Compound  Symmetry  Case  Theory  Result
Hf2AlN MAX phase  -  neutral native N interstitial (N_i), 32-atom cell  AM05  DOS within ~0.4 eV of EF 0.360 states/eV per atom
strontium iodide  R-3m  atomically thin sheet, 2 layers  rVV10  IP 6.75 eV
Ca2LaCu4Si4  Immm  -  HISS  DOS within ~0.4 eV of EF 0.326 states/eV per atom
HgCN2  P21/c  Cd substituting for Hg, 1 in 8  HSE06  theoretical max. energy gap near EF 3.110 eV; theoretical HOMO-LUMO gap 3.110 eV